Simulation summary

PBEsol predicts that BeZnS2 (P-4m2) (at 1.5 GPa) has an a of 3.564 Å, a c-axis lattice parameter of 5.126 Å, a crystallographic density D_x of 3.533 g/cm^3, an avg. NN distance r_NN of 2.156 Å, a distance from zinc to the closest atom in its first coordination shell of 2.283 Å and a distance from zinc to the furthest atom in its first coordination sphere of 2.283 Å.

optB88-vdW predicts that tetragonal calcium wolframate has a formation energy from the elements of -3.02 eV atom⁻¹. Experiment gives it a formation enthalpy of -387 kcal/mol (298 K).

revTPSS predicts that MgNi₂Zr (Amm2, No. 38) (remark: doubtful) has a mean Fermi speed of 2.961 10⁵ m/s.

HSE06 gives HgMgS₂ (R3̄m, No. 166) (-0.5% biaxial strain in the (0001) plane) a calculated direct band gap of 2.994 eV.

PBEsol predicts that Sc2SnP (R-3m) has a lowest zone-center optical phonon frequency (negative if imaginary) of 104.6 cm⁻¹.

r2SCAN predicts that F₂O₂PY (P4̄m2, No. 115) has a formation energy from the elements of -2.50 eV atom⁻¹.

r2SCAN+rVV10 gives mitrofanovite Pt₃Te₄ a formation energy from the elements of -0.26 eV atom⁻¹.

r2SCAN+SOC predicts that VRu2Zn (P4/mmm) (at 8 GPa) has a V/N of 12.9 Å^3/atom.

SevenNet-l3i5 (machine-learned potential) predicts that Al₂PtSrZn (I4mm, No. 107) has a formation energy from the elements of -0.69 eV atom⁻¹.

r2SCAN predicts that CuIO₆Sr (P312, No. 149) (remark: without LO-TO splitting) has a maximum zone-center phonon frequency (no LO-TO splitting) of 706 cm⁻¹.

PBEsol predicts that Mg₂SSe₄Zn₃ (R3m, No. 160) has a V/N of 23.1 Å^3/atom.

SevenNet-0 (machine-learned potential) predicts that AgCl₃Zn (P3̄1m, No. 162) has a V/N of 24.5 Å^3/atom.

MS1 predicts that MoNiRu₂ (P6̄m2, No. 187) has a formation energy from the elements of 0.17 eV atom⁻¹.

BEEF-vdW predicts that phosphorus(III) oxide (R3m, No. 160) has a calculated direct band gap of 4.400 eV.

PET-OMat-S (machine-learned potential) gives AuCa₂Ga (Fm3̄m, No. 225) a Hill shear modulus of 14.52 GPa, a Young's modulus E in the Hill approximation of 39.04 GPa, a second-order elastic constant C11 of 48.25 GPa, a second-order elastic constant C12 of 38.47 GPa, a second-order elastic constant C44 of 28.89 GPa and a polycrystalline Poisson's ratio ν (Hill average) of 0.344.

HSE06 predicts that Pb3Ge3S2Se2Te2 (Cm) has an average electron effective mass of 0.29 m_e.